Simulation summary

cyclo[CCHCHCHCHCH]* + * → cyclo[CCHCHCCHCH]* + H* over W(110); RPBE//rev-vdW-DF2; activation energy from the adsorbed reactant: 1.00 eV
a-HfO₂ with a surface OH coverage of 6.7 per nm², reaction HfCl4 → HfCl3* + Cl* at a full inhibitor layer of bis(dimethylamino)dimethylsilane (bound by SiMe2(NMe2)2 + H* → SiC4H12N* + C2H7N; 1.7 per nm²), less one molecule per cell,, 1.19 nm² supercell; r2SCAN+rVV10 (remark: one patch of a glass that a learned potential made); interatomic distance between the reacting hafnium and oxygen atoms at the transition state: 3.07 angstrom; min of the two reacting Cl-Hf distances at the TS: 2.61 angstrom; longer forming-or-breaking Cl-Hf distance at the TS: 3.43 angstrom
the gas-phase dissociative ionization e⁻ + InH(NH3) → In(NH3)⁺ + H + 2 e⁻; B2GP-PLYP-D3(BJ)//ωB97X-D3(BJ) (remark: not checked against measurements); reaction threshold energy from thermochemistry at 0 K: 7.34 eV
AlN(101̄0) with full NH₂ coverage of the surface Al sites and full H coverage of the surface N sites (one per site), reaction N-AlEt2* + NH3 + NH3 → N-AlEt(NH2)* + C2H6 + NH3 (co-reactant's ligand exchange; following N-H* + AlEt3 → N-AlEt2* + C2H6; the grafted Al is bonded to one N and one NH2 of the surface), 0.93 nm² surface cell; transition-state theory on rev-vdW-DF2//r2SCAN+rVV10 (remark: r2SCAN+rVV10 missed its lab check on barriers; a higher saddle may lie on the way; a lower path may exist); log10(k/s⁻¹) from the adsorbed state at 100 °C: -10.9; log10(k/s⁻¹) from the adsorbed state at 200 °C: -6.4; log10(k/s⁻¹) from the adsorbed state at 300 °C: -3.5; log10(k/s⁻¹) from the adsorbed state at 400 °C: -1.4
adsorbed SiH₄ on Si-terminated Mo₅Si₃(110); rev-vdW-DF2 (remark: some starts fell apart, so it may be short-lived); minimum adsorbate–surface Si–Mo distance: 2.57 angstrom; minimum adsorbate–surface H–Mo distance: 1.80 angstrom; longest Si–H bond in the adsorbed species: 1.70 angstrom
antiparallel bilayer of boron phosphide on WS2 midway between AbA Ba and AbA Cb stacking, stacking sequence read from the bottom up, capital letters denote anions, lattice-matched by strain; HSE06-D3(BJ) on r2SCAN+rVV10 geometries (remark: not checked against measurements); electrostatic potential difference (vacuum above minus vacuum below): 103.7 mV
a-InGaZnO₄ with a surface OH coverage of 6.9 per nm², reaction C4H9S* → C4H8 + S* + H* at a full inhibitor layer of butanethiol (bound by BuSH + OH* → C4H9S* + H2O; 5.2 per nm²), 1.16 nm² supercell; optB88-vdW//r2SCAN+rVV10 (remark: r2SCAN+rVV10 missed its lab check on layers' densities and losses; one patch of a glass that a learned potential made; other bonds change too; the slab has a lower form); activation energy: 1.92 eV; E_rxn, adsorbed final state: 0.27 eV; reaction energy ΔE, products fully separated: 0.79 eV; by-product desorption energy: 0.52 eV
gas-phase dissociative electron attachment e⁻ + Si(OMe)3(OtBu) → Si(OMe)2(OtBu)⁻ + OCH3; B2GP-PLYP-D3(BJ)//ωB97X-D3(BJ) (remark: not checked against measurements); reaction threshold energy from thermochemistry at 0 K: 4.06 eV
α-cristobalite SiO2(101) with 4.9 single silanols per nm², band of the skeletal bend at CH bonded to two C and Ru (mixed with the bend of CH bonded to two C and Ru; skeletal bend at Ru bonded to five C and two O; the higher in wavenumber of 2 such; one mode per cell) at the reacting site after the step O-H* + RuCp2 → O-Ru(C5H5)* + CpH, 1.6 nm² cell; r2SCAN+rVV10 (remark: not checked against measurements; the product may have lower forms); infrared intensity per cell for polarization perpendicular to the surface: 2.1 km/mol
decomposition of surface-bound CH₃C(C)OH to surface-bound CH₂C(C)OH and hydrogen adatom on Rh(211); optB88-vdW//rev-vdW-DF2 (remark: not checked against measurements); reaction energy at infinite separation of the adsorbed species: -0.32 eV
carborundum (SiC) (#186), polytype 4H, balanced biaxial tensile strain parallel to (0001), thickness free to relax; r²SCAN; volumetric strain under a biaxial strain of 0.8%: 1.5 %; volumetric strain under a biaxial strain of 2%: 3.7 %; volumetric strain under a biaxial strain of 4%: 7.5 %; volumetric strain under a biaxial strain of 6%: 11.4 %; volumetric strain under a biaxial strain of 8%: 15.3 %; volumetric strain under a biaxial strain of 10%: 19.4 %
the reaction Al(C2H5)2(acac)* → Al(C2H5)(acac)* + C2H5* on Al/Rh-terminated RhAl(110), acac: acetylacetonate; RPBE//rev-vdW-DF2 (remark: this method puts whole depositions too far uphill); reaction energy at infinite separation of the adsorbed species: -0.46 eV
activated complex in the gas-phase abstraction reaction of MoO₂I₂ with atomic hydrogen that yields MoO₂I and HI, via the spin-doublet route; ωB97X-D3(BJ); absolute value of the imaginary frequency: 44 1/cm; r_Mo–H (extra reactant–reactant bond): 1.89 angstrom; Mo–H Mayer BO (additional inter-reactant bond): 0.37; r_I–H (extra reactant–reactant bond): 2.27 angstrom; I–H Mayer BO (additional inter-reactant bond): 0.14; net charge of the first reactant fragment from Hirshfeld population analysis: -0.03 e
dication [Sc(C₅H₇O₂)(H₂O)₅]²⁺ in water, capped trigonal prismatic, singlet, ligand bound by 2 carbonyl O; ligand, in any protonation state: acetylacetonate; B3LYP-D4/C-PCM with no outer waters; highest harmonic vibrational frequency: 3837 1/cm
amorphous indium gallium zinc oxide with an atomic ratio of In:Ga:Zn = 10:1:1, O atom (bonded to 2 In and 2 Ga; 3.54 Å from the defect) at interstitial H (charge -1; as a hydroxyl; nearest metals In at 2.6 Å, In at 2.7 Å, In at 2.7 Å, In at 2.8 Å and In at 2.9 Å); r²SCAN (remark: such values missed their lab check; a learned potential made the glass; it may ionize in a larger cell; metals trap two of the electrons, and in HSE06 such forms are almost never as stable as charge +1); ¹⁷O quadrupole coupling constant (C_Q): 1.73 MHz; asymmetry parameter of the nuclear quadrupole interaction: 0.51
ruthenium metal (Ru) (#194), freestanding 1.71-nm-thick (0001)-oriented thin film, 8-atomic-layer-thick film; r²SCAN (remark: not checked against measurements); excess energy with respect to bulk at 0 K: 0.281 eV/atom; effective surface energy γ_eff at 0 K (excess energy per nominal area): 2.84 J m-2